DFT-r2SCAN run on InN4TaZn2 in Pmn21 finished: strongest IR peak position = 648 cm-1, intensity of the strongest infrared line = 1923 km/mol, total infrared intensity = 7953 km/mol, maximum polar-mode LO frequency ωLO = 815 cm-1
HSE06 with spin–orbit coupling run on S3SeZn4 in P-43m, electron transport finished: thermoelectric power at 900 K and a carrier density of 1e+18 cm⁻³ = -428 uV/K, thermoelectric power at 900 K and a carrier density of 1e+19 cm⁻³ = -236 uV/K, thermoelectric power at 900 K and a carrier density of 1e+20 cm⁻³ = -86 uV/K
DFT-r2SCAN run on IrPt2Sn3Y3 in P-62m finished: ρa(300 K) = 31 μΩ·cm, c-axis resistivity at 300 K = 12 μΩ·cm
r2SCAN+rVV10 and r2SCAN run on Cd2TeSe in P3m1 finished: elastic stiffness constant C11 = 65.9 GPa, elastic stiffness constant C12 = 40.3 GPa, elastic stiffness constant C13 = 34.0 GPa, elastic stiffness constant C33 = 77.0 GPa, elastic stiffness constant C44 = 11.1 GPa, elastic stiffness constant C14 = -1.1 GPa